First-principles data

- HCHO adsorbed on bare Mo(110), coverage 0.89 per nm², intact: RPBE shortest interfacial O-Mo bond, adsorbate O to substrate Mo 2.10 Å
- acetone adsorbed on bare β-Mo2N(001), molecular adsorption, coverage 0.69 nm⁻²: vdW-DF2 (remark: the surface is metastable, as it has a lower form) shortest interfacial O-Mo bond, adsorbate O to substrate Mo 2.19 Å
- CH3O on Si-terminated Mo5Si3(110): rev-vdW-DF2 nearest-neighbour O_ads–Mo_surf distance 2.10 Å, max. C-H bond length (adsorbate) 1.11 Å, adsorbate C–O bond length 1.43 Å